According to hybrid DFT (HSE06), Ga on Sn's site next to N on O's site in rutile SnO2 (P42/mnm) (charge -1, spin 1/2, about C2v symmetry, nucleus: O with 2 Sn at 2.03 to 2.04 Å and 1 Ga at 2.04 Å, 2.85 Å from the atom with the most spin, mean of 4 alike) has an a_iso(¹⁷O) of -1.37 MHz, an anisotropic part b of the ¹⁷O hyperfine interaction (A∥ = a_iso + 2b) of -1.81 MHz, a ¹⁷O CQ of 6.40 MHz, an asymmetry parameter η of 0.37, a N↑ − N↓ in the atom's Voronoi cell of 0.008 electrons and a net p-electron spin within the atom's projector augmented-wave sphere of 0.007 electrons.

At the optB88-vdW//rev-vdW-DF2 level, the elementary step Ir(CH2CHCH2)(CO)3* + O* → Ir(CH2CHCH2)(CO)2* + CO2* on Ir(100) (remark: the same calculation in rev-vdW-DF2 missed its lab check; only an estimate, as no saddle converged) shows a transition-state energy relative to the separately adsorbed reactants of 1.25 eV.

At the CCSD(T)//ωB97X-D3(BJ) level, the protolytic elimination of HF from SiF4 + CH3CH2OH to form SiF3OCH2CH3 in the gas phase shows a reaction enthalpy ΔHr (298 K) of 26.6 kJ/mol.

At the hybrid DFT (HSE06) level, Ti(Si)-P(Si) in β-Si3N4 (charge -2, spin 1/2, about C1 symmetry, nucleus: Si with 4 N at 1.67 to 1.77 Å, 2.96 Å from the atom with the most spin) shows a N↑ − N↓ in the atom's Voronoi cell of 0.005 electrons, a s contribution to the site's PAW-sphere spin magnetisation of 0.002 electrons, a net p-electron spin within the atom's projector augmented-wave sphere of 0.002 electrons and a d-projected spin magnetization within the atom's PAW sphere of 0.001 electrons.

At the BEEF-vdW on rescaled rev-vdW-DF2 geometries level, subsurface interstitial F under the Ru(10-11) surface (1.5 F atoms/nm², most stable site 2.15 to 4.3 Å deep) (remark: the same calculation in rev-vdW-DF2 missed its lab check on pure metals; metastable, as a structure with a displaced host atom lies lower) shows an energy change on inserting one F atom into the solid from gaseous HF with evolution of ½ H2 gas (negative if energy is released) of 5.64 eV and an energy with respect to surface-adsorbed F of 6.17 eV.

At the r2SCAN+rVV10 level, a surface Al atom (bonded to 4 O, and to O of the adsorbate; 1.1 Å below the adsorbate-free surface's top heavy atom) beside intact adsorbed Hf(MeCp)2Me(OMe) on amorphous Al2O3 with a surface OH density of 7.2 nm⁻² (surface coverage 0.45 nm⁻²) (remark: one small patch, and a learned potential made the glass; the surface is metastable, as it has a lower form; a bond of the surface opens) shows a smallest bond length d(Al–O) of 1.78 Å, a largest bond length d(Al–O) of 1.96 Å and a surface–adsorbate Al–O bond length of 1.87 Å.

According to ωB97M-V/SMD//B3LYP-D4, NH3-assisted hydrolysis of the Ge–Ge bond in the germanium cluster model GeH(GeH3)(OH)-GeH3 in aqueous solution (with 3 extra explicit water molecules and 1 M etchant, via an associative route) (remark: this method missed its lab check; the change with temperature is unreliable; ωB97M-V's barriers for Ge and SiGe are far above those from measured etch rates) has a Δ‡G at 80 °C (greatest increase from the reactants or any preceding local minimum) of 127.3 kJ/mol and a base-10 logarithm of the per-bond Eyring rate in s⁻¹ at 80 °C and an etchant concentration of 1 mol L⁻¹ of -6.0.

According to r2SCAN-D4//ωB97X-D3(BJ), the pre-reaction complex of the gas-phase protolysis Al(CH3)2Cl + PH3 → Al(CH3)2(PH2) + HCl (total electron spin 0) (remark: not checked against measurements) has a relative enthalpy at 298 K (vs. separated reactants) of -52.5 kJ/mol.

At the HISS level, V(S) in zinc-blende ZnS (No. 216) (net magnetization 1 μB (q = -1), 0 μB (q = -2)) (remark: such values missed their lab check) shows an emission FWHM at 0 K for hole capture in charge state -2 of 0.27 eV.

At the HSE06-D3(BJ)//r2SCAN+rVV10 level, the etch step (*Ge)GeCl3 + F(g) → *Ge• + GeCl3F(g) (F• breaking the last Ge-Ge back bond; once the site has reacted with 2 Cl2) on Ge(100)-(2×1) passivated with one Cl per dimer atom (two per dimer) (1.28 nm² slab cell) (remark: this method missed its lab check on barriers; includes the strain of a crowded layer; no saddle was found; semilocal DFT tends to lower or remove radicals' barriers) shows an overall barrier including desorption (largest rise from any state to a later one) of 0.41 eV.

According to LDA on rescaled PBEsol geometries, the step along [-12-10] on the (10-10) surface of Co (P63/mmc) (unreconstructed, one layer high) (remark: not checked against measurements; not resolved from the numerical error) has a prefactor A of the repulsive energy per unit length A/w² between steps a distance w apart of 98 meV Å.

At the rev-vdW-DF2 level, the reaction Si2H6* → 2 SiH3* on Si-terminated IrSi(011) (axes b < a < c) precovered with 4.4 PF3 per nm² (slab cell with a surface area of 1.57 nm²) (remark: this method missed its lab check on clean surfaces' barriers; an adsorbed state may be short-lived; only an estimate, as no saddle converged; further bonds break past the saddle) shows a transition-state energy relative to the separately adsorbed products of 2.20 eV.

At the r2SCAN+rVV10 level, an Ni-for-Pt substitution with an adjacent Se vacancy in isolated monolayer 1T-PtSe2 (remark: depends on the cell's size; not checked against measurements) shows a formation energy when neutral (from fcc Ni, fcc Pt and solid Se) of 2.32 eV.

According to rev-vdW-DF2 with HSE06 band edges, Li(Pb) in tetragonal perovskite TiPbO3 (Δμi = 0 for all elements, relative to the elemental phases) (remark: not checked against measurements) has a formation energy with the Fermi level at midgap of -1.27 eV and a defect charge state q (EF at midgap) of -1 e.

According to DFT (r2SCAN), Fe(Mg) in cubic ordered Mg0.25Zn0.75Se (No. 215) (ordered alloy) has a QTAIM charge of the Fe atom with the defect in the +1 charge state of 1.14 e, a QTAIM charge of the Fe atom with the defect in the 0 charge state of 0.98 e and a QTAIM charge of the Fe atom with the defect in the -1 charge state of 0.63 e.

At the transition-state theory on r2SCAN+rVV10 level, a single antimony adatom at the B-type step edge, with its triangular microfacet, on silver (111) (remark: this method missed its lab check on barriers) shows a k_edge per path for hopping along the step foot (T = 25 °C) of 130000 s⁻¹, a k_edge per path for hopping along the step foot (T = 100 °C) of 3.5e+06 s⁻¹, a k_edge per path for hopping along the step foot (T = 250 °C) of 1.5e+08 s⁻¹ and a k_edge per path for hopping along the step foot (T = 400 °C) of 1.2e+09 s⁻¹.

According to RPBE on rescaled r2SCAN geometries, (111) cleavage with H occupying interstitial sites on the fracture plane in cubic Rh (No. 225) (8.0 H atoms/nm² (1 per 2 primitive surface cells), charge-neutral supercell, cleaved between atomic layers 2.19 Å apart) (remark: not checked against measurements) has an ideal work of separation to form two relaxed surfaces of 2.76 J m⁻².

According to r2SCAN+rVV10, a lone Cu adatom on biaxially stretched single-layer WS2 (3% tensile strain) (remark: this method missed its lab check on metal adatoms) has an adsorption energy relative to the free atom (negative = bound) of -1.535 eV.

According to r2SCAN on HSE06 geometries, B(N) in c-BN (charge -1, spin 1/2, about C3v symmetry, nucleus: B with 4 N at 1.56 to 1.57 Å, 4.02 Å from the atom with the most spin, mean of 3 alike) (remark: in a test radical the isotropic part was over 25% off the all-electron value) has an isotropic component of the boron-11 hyperfine interaction of 10.7 MHz and an axial part b of the boron-11 hyperfine tensor (where A∥ = a + 2b) of 1.67 MHz.

According to hybrid DFT (HSE06), a near-interface hydrogen interstitial in SiO2/Si(001) model 2 (Δz = 7.0 Å into Si from interface 2, 2 Si bonded in the +1 state, 1 Si in the -1 state) (remark: one site in one model; a metastable level; this method missed its lab check) has a thermodynamic transition level ε(+1/0) relative to the Si valence band maximum of 0.85 eV, an EC − Et (+1/0, Si) of 0.28 eV, an Et − Ev (+1/0), a-SiO2 of 4.59 eV and a trap level (+1/0) below EC of a-SiO2 of 2.88 eV.

At the r2SCAN+rVV10 level, a w-Al0.86Sc0.14N(0001) parallel-plate capacitor (MoSi2(110) plates, shorted, V = 0) (8 cation planes thick, ordered alloy with zigzag chains of the rarer cation, tetragonal MoSi2 strained to fit the film, abrupt single-domain model, planes counted from the interface that the polarization points away from) (remark: not checked against measurements; the electrode is strained by up to 7.5%; an electrode reconstructed) shows an average atoms-in-molecules (AIM) charge per cation in cation layer 7 of 2.32 e and an average atoms-in-molecules (AIM) charge per cation in cation layer 8 of 2.19 e.

According to LAK on r2SCAN geometries, a Ga atom (neighbours O at 1.92, 1.94 and 2.05 Å; H at 1.70 Å; nearest metal Ga at 2.54 Å; 1.7 Å from the defect) at an O vacancy holding one H (charge -1; as H on metal; the missing O was bonded to 2 In and 2 Ga; nearest metals Ga at 1.9 Å, In at 2.1 Å, In at 2.2 Å, Ga at 2.3 Å and Ga at 3.6 Å) in a-InGaO (In:Ga = 1:1) (remark: such values missed their lab check; a learned potential made the glass; metals trap two of the electrons, and in HSE06 such forms are almost never as stable as charge +1) has a C_Q(⁷¹Ga) of 19.1 MHz and an electric field gradient asymmetry parameter of 0.83.

According to LAK on r2SCAN geometries, an In atom (bonded to 5 O; to 7 O without the defect; 2.69 Å from the defect) at an O vacancy (charge +2; the missing O was bonded to 4 In; nearest metals In at 2.2 Å, In at 2.4 Å, In at 2.7 Å, In at 2.7 Å and In at 3.3 Å) in amorphous In-Ga oxide (In:Ga = 3:1) (remark: such values missed their lab check, which had only other elements; a learned potential made the glass; includes a lasting rearrangement of the glass) has a ¹¹⁵In NMR quadrupolar coupling parameter C_Q of 150 MHz.

According to DFT (r2SCAN), C on O's site next to Y on Hf's site in HfZrO4 (Pc) (polar orthorhombic phase, Hf and Zr in alternate (001) planes, charge +1, at a 3-fold site of O, C1 symmetry, atom: the defect's C, with 2 O and 2 Zr as neighbours) has an on-site force constant along the stiffest axis (all other atoms fixed) of 33.4 eV/Å², an intermediate principal value of the onsite force-constant tensor Φii (all other atoms clamped) of 14.5 eV/Å² and a minimum principal value of the onsite force-constant tensor Φii (all other atoms clamped) of 12.5 eV/Å².